We ran PBEsol on monoclinic CaAg$_{2}$SiSTe$_{3}$ (No. 8) and found that its bulk modulus is 37 GPa.

When tetragonal Na$_{2}$CdSnSe$_{4}$ (No. 82) is calculated with MACE-MPA-0 (machine-learned potential), the bulk modulus is 27 GPa.

We ran SevenNet-0 (machine-learned potential) on orthorhombic BaSrCaF$_{6}$ (No. 44) and found that its bulk modulus is 61 GPa.

When triclinic RuAs$_{4}$ (No. 2) is calculated with PBEsol, the bulk modulus is 121 GPa.